First-principles data

Formula	Space group	Case	Method	Surface formation energy [J/m2]
Nb5Fe	Cmmm	(100) surface, 4.5 Å film	MACE-MPA-0 (machine-learned potential)	1.93